## underdense amorphous InGaZnO4 of density 5.24 g/cm³, O atom (neighbours Zn at 1.97 Å (which has 4 O), In at 2.04 Å (5 O), In at 2.05 Å (3 O); 5.2 Å from the defect) at an O vacancy holding one H (charge 0; as H on metal; the missing O was bonded to 2 Ga and 2 Zn; nearest metals Ga at 1.7 Å, Zn at 2.5 Å, Ga at 2.9 Å, In at 3.3 Å and Zn at 3.5 Å)
LAK on r2SCAN geometries results
remark: not checked against measurements; a learned potential made the glass; this form is never the stable one in HSE06
isotropic ¹⁷O hyperfine coupling: -69.8 MHz
principal ¹⁷O hyperfine value (smallest in size): -56.7 MHz
principal ¹⁷O hyperfine value (middle in size): -56.9 MHz
principal ¹⁷O hyperfine value (largest in size): -95.7 MHz

## MoO2I2 adsorbed on Mo(321) precovered with 5.4 Al per nm², 1.11 nm² cell
rev-vdW-DF2 results
remark: it may split as it lands
net Bader charge on the adsorbate: -3.06 e
work function change on adsorption: -0.14 eV
highest harmonic wavenumber of the adsorbate: 540 cm-1